Simulation summary

Crystal & Space group & Case & Method & Remark & Surface energy σ [J/m2] & measured \\
\hline
L12 PtNi$_3$ (111) surface & Pm$\bar{3}$m & 8.4 Å thin film & PET-OMat-S (machine-learned potential) & - & 1.83 & - \\
B20 MnSi & P213 & (001) surface, 9.0 Å film & GGA-PBE & - & 2.05 & - \\
AgIn$_2$ (10$\bar{1}$1) surface & P$\bar{3}$m1 & 10.7 Å thin film & MACE-MPA-0 (machine-learned potential) & - & 0.47 & - \\
Ga2AlAs3 & Imm2 & (100) surface, 6.1 Å film & PBEsol+D3(BJ) & doubtful: it includes the strain energy of another functional's geometry & 1.05 & - \\
TiMoN$_2$ (11$\bar{2}$0) surface & P$\bar{6}$m2 & 7.2 Å thin film & PET-OMAD-S (machine-learned potential) & - & 2.80 & - \\
rocksalt MgS (110) surface & Fm$\bar{3}$m & 20.1 Å thin film & PBEsol+D3(BJ) & doubtful: it includes the strain energy of another functional's geometry & 1.38 & - \\
MgZnNF (11$\bar{2}$0) surface & P$\bar{6}$m2 & 3.5 Å thin film & PW91 & doubtful: it includes the strain energy of another functional's geometry & 0.52 & - \\
FeSi-type CrSi (001) surface & - & 4.5 Å thin film & PET-OMat-S (machine-learned potential) & - & 1.80 & - \\
AlCu & P21/m & (010) surface, 8.1 Å film & GGA-PBEsol & - & 1.55 & - \\
wurtzite InAs & P63mc & (11-20) surface, 6.4 Å film & PBEsol+D3(BJ) & doubtful: it includes the strain energy of another functional's geometry & 0.76 & InAs (F-43m): surface energy 0.43 J/m² (single crystal, (110) face, indentation) \\
TaB (001) surface & Fm$\bar{3}$m & 11.5 Å thin film & PET-OMAD-S (machine-learned potential) & - & 2.28 & - \\
NiAs-type CrSb (10$\bar{1}$0) surface & P6$_3$/mmc & 3.4 Å thin film & GGA-PBEsol & - & 1.16 & - \\
dhcp Co (0001) surface & - & 13.9 Å thin film & GGA-PBE & doubtful: it includes the strain energy of another functional's geometry & 2.08 & Co (phase not stated): mean surface energy 2.282 J/m² (high temperature, printed temperature unit doubtful) \\
GaAlO3 & R-3 & (0001) surface, 17.9 Å film & PBE+D3 & doubtful: it includes the strain energy of another functional's geometry & 1.68 & - \\
C54 TiGe$_2$ (100) surface & Fddd & 8.7 Å thin film & LDA & doubtful: it includes the strain energy of another functional's geometry & 1.85 & - \\
Pt$_2$GeSi (010) surface & Pmc2$_1$ & 6.1 Å thin film & PET-OMat-S (machine-learned potential) & - & 1.45 & - \\
FeSi-type RuSi (001) surface & - & 11.7 Å thin film & GGA-PBEsol & - & 2.41 & - \\
orthorhombic IrSi (100) surface & - & 8.4 Å thin film & GGA-PBE & - & 2.48 & - \\
Ta3Ge5Si & C2 & (001) surface, 20.3 Å film & CHGNet 0.3.0 (machine-learned potential) & - & 0.74 & - \\
Au2Cu5 & C2/m & (100) surface, 13.1 Å film & GGA-PBEsol & - & 1.46 & - \\
orthorhombic NiGe (010) surface & - & 6.8 Å thin film & PET-OMat-S (machine-learned potential) & - & 1.36 & - \\
MnS (110) surface & Fm$\bar{3}$m & 10.1 Å thin film & PET-OMat-S (machine-learned potential) & - & 0.75 & - \\
VW$_2$Si$_6$ (001) surface & Immm & 4.8 Å thin film & MACE-MPA-0 (machine-learned potential) & - & 2.36 & - \\
In2GaP2As & Imm2 & (010) surface, 18.4 Å film & PET-OMAD-S (machine-learned potential) & - & 0.71 & - \\